Computed values

With r2SCAN, we obtain for NaNdO2 (sodium neodymium oxide) in R-3m (external pressure of 9 GPa) a net magnetic moment of 0.75 μB per atom.
Calculations on UFeGa in P-62m with r2SCAN (remark: doubtful) yield a net magnetic moment of 0.17 μB per atom.
With r2SCAN, we obtain for Mo2Ru7Co3 in Pm (+2.25% shear strain between [100] and [010]) a net magnetic moment of 0.26 μB per atom.
With PBEsol, we obtain for Fe2Lu2O3Se2 in I4/mmm a net magnetic moment of 0.69 μB per atom.
With HISS, we obtain for the Mn-Fe-Pd-Ni compound Mn2Fe3Pd2Ni3 in P4/mmm a net magnetic moment of 2.05 μB per atom.
With PBEsol, we obtain for the Zr-Ir-Co compound Zr5Ir4Co in P4/mmm a net magnetic moment of 0.05 μB per atom.
With M06-SX, we obtain for PtVS3Se in P3m1 (FM) a net magnetic moment of 0.17 μB per atom.
With MS-PBEl, we obtain for the Ru-Ag-Cu compound RuAg4Cu5 in P3m1 a net magnetic moment of 0.08 μB per atom.
Calculations on FeSnPb in Ima2 (spins alternating (110) planes) with HISS (remark: doubtful: this method may have relaxed the cell to another structure than the given one) yield a net magnetic moment of 0.00 μB per atom.
Calculations on NpIr2Si2 in P4/nmm (+2.25% uniaxial strain along [001], other dimensions held) with MS-PBEl (remark: not the ground state) yield a net magnetic moment of 0.73 μB per atom.
Calculations on VTi2S2Se4 in P3m1 (constrained to the Nb2VS2Se4 lattice) with rev-vdW-DF2 yield a net magnetic moment of 0.08 μB per atom.
Calculations on CrFeB4 (chromium iron boride) in P6/mmm with r2SCAN (remark: doubtful: it relaxed to a cell whose proportions differ from the given one's by over 8%) yield a net magnetic moment of 0.85 μB per atom.